Calculated properties

Calculations on BiSeBr in P63mc (+2.25% (0001) biaxial strain) with HSE06+D3 yield an a-axis length of 4.227 Å, a c-axis lattice parameter of 12.85 Å, a ρ_calc of 6.143 g/cm^3, an average nearest-neighbor distance of 2.922 Å, a min. Bi–1NN distance of 2.850 Å and a largest Bi–ligand distance in the first coordination shell of 3.067 Å. Experiment gives unstrained BiSeBr (Pnma) a density of 6.94 g/cm³ (298 K, X-ray).
With DFT (PBEsol), we obtain for NdFeSi3 in Fmm2 (remark: doubtful) an a-axis length of 5.709 Å.